Simulation summary

formula & system & method & energy given off on taking up solid V [eV per V atom] & mass that the first step takes up as V [%] & energy given off on taking up solid VO2 [eV per formula unit of VO₂] & mass that the first step takes up as VO2 [%] \\
\hline
lambda-MnO$_2$ & species: V VO2 & r²SCAN+U & 5.92 & 12.3 & 0.37 & 190.8 \\